DFT results

According to rev-vdW-DF2, SiF2I* → SiFI* + F* on the Si-terminated Mo5Si3(110) surface has a Si-F distance in the transition state (breaking bond) of 2.00 Å, a magnitude of the transition state's imaginary frequency (rigid slab) of 64 cm-1, a net Bader charge on the adsorbate in the transition state of -0.67 e and a zero-point correction to the forward barrier of -0.03 eV.